First-principles data

[PBE] trigonal ZnSnAs2 (P3m1, No. 156), (11-20) facet, 4.2 Å thick: VBM depth below vacuum = 5.33 eV
[PBE+D3] LiBiCl4 (C2/m), sheet, 3 layers: VBM depth below vacuum = 7.19 eV
[r2SCAN] 1T-PtSe2 (P-3m1, No. 164), sheet, N = 2 layers: VBM depth below vacuum = 5.04 eV
[r2SCAN] orthorhombic CuSi2N3 (Cmc21, No. 36), (110) facet, 9.5 Å thick: VBM depth below vacuum = 4.59 eV
[PBE+D3(BJ)] triclinic Sn3Se4S2 (P-1, No. 2), sheet, number of layers: 1: VBM depth below vacuum = 6.17 eV
[PBEsol] rocksalt CaSe, (110) facet, 4.2 Å thick: VBM depth below vacuum = 4.91 eV
[PBE] Mg3H2Cl4, (100) film, with a thickness of about 7 Å, orientation given in the ordered crystal's own axes: VBM depth below vacuum = 7.41 eV
[PBE0@PBE] monoclinic BiSb3Se2Te4 (Cm, No. 8), sheet, N = 2 layers (remark: doubtful): VBM depth below vacuum = 5.14 eV
[PBE] anatase TiO2, (110) facet, 4.0 Å thick: VBM depth below vacuum = 5.99 eV; vs expt.: TiO2 (anatase, I41/amd): ionisation energy = 7.3 eV (valence band maximum relative to vacuum)
[r2SCAN+rVV10] α-PbF2 (Pnma, No. 62), (001) facet, 15.3 Å thick: VBM depth below vacuum = 6.57 eV
[HSE06@PBE] LaOI (P4/nmm), sheet, 2 layers: VBM depth below vacuum = 7.14 eV
[SCAN] tetragonal Y2ScInN4 (P4mm, No. 99), (110) facet, 9.5 Å thick: VBM depth below vacuum = 3.60 eV
[PBEsol] 2H-SiC (P63mc), (11-20) surface, 6.2 Å film, hydrogen-capped: VBM depth below vacuum = 5.27 eV
[HSE06@PBE] rhombohedral InAlN2 (R3m, No. 160), (11-20) facet, 5.0 Å thick: VBM depth below vacuum = 5.77 eV
[PBE] monoclinic In2GaAlSb4 (Cm, No. 8), (010) facet, 4.5 Å thick: VBM depth below vacuum = 4.89 eV
[PBE] tetragonal Sc3Al2N5 (I4/mmm, No. 139), (110) facet, 4.3 Å thick: VBM depth below vacuum = 3.56 eV